First-principles data

- amorphous Mg0.7Ta0.3O1.45 on Ge: r2SCAN with hybrid band edges (remark: a learned potential made the glass; this method failed its lab check) electron barrier height 2.639 eV, hole barrier height 2.986 eV
- F-43m SiC(110) on Pnma GdAlO3(001): r2SCAN+rVV10 work of separation W_sep 3.65 J m-2, shortest interfacial contact distance 1.68 Å, interfacial dipole 2.02 eV
- P213 CoSi(100) on P6/mmm BaAg5(10-10): r2SCAN+rVV10 work of separation W_sep 1.90 J m-2, shortest interfacial contact distance 2.47 Å, work function difference (CoSi minus BaAg5) 0.42 eV
- Sc5Si3/Si(100), with Te segregated at the interface: r²SCAN specific interfacial energy 0.74 J m-2
- CdSnP2(110) [I-42d] with a VTc(110) [Pm-3m] overlayer: r2SCAN+rVV10 (remark: this method failed a lab check: work of separation) work of separation W_sep 2.91 J m-2
- TiAl(101) on top of Al-terminated LiAlO2(101) (γ-LiAlO2 structure): r2SCAN+rVV10 (remark: this method failed a lab check: a work of adhesion's change between two substrates) work of separation W_sep 2.01 J m-2, work of adhesion (capped at twice the metal surface energy) 2.01 J m-2, contact angle θ 91 °
- Ru(10-11) [P6_3/mmc] with a C(100) [Fd-3m] overlayer: r2SCAN+rVV10 (remark: carriers leaked into the film; an idealized interface; this method failed its lab check) inverse areal capacitance of the interface with ions free to relax -2.6 m²/F, relaxed-ion EOT penalty -0.9 Å
- Au(001) on top of Sr-terminated SrHfO3(101) (orthorhombic perovskite structure): r2SCAN+rVV10 interface spacing 2.61 Å